First-principles data

At the AM05 level, ScAuZn (Cmcm) (remark: doubtful: it includes the strain energy of another functional's geometry) shows a formation enthalpy of -0.61 eV per atom.